1. layered LiNbO2, +1% biaxial strain in the (0001) plane: PBE0@PBE calculated minimum direct energy gap 3.023 eV
2. TiSiO4 (space group Cmmm), on the lattice of SnSiO4: SCAN calculated minimum direct energy gap 1.334 eV